Calculated properties

orthorhombic LaMg<sub>2</sub>InSn (Cmcm), recoil-free γ-ray resonance absorption by tin-119; r²SCAN; isomer shift (IS) at the Sn site relative to CaSnO<sub>3</sub> or SnO<sub>2</sub>: 2.00 mm/s; quadrupole splitting (QS) at the Sn site: -1.52 mm/s; EFG V<sub>zz</sub> (Sn): 17.9 ×10²¹ V/m²; η<sub>Q</sub>(Sn): 0.40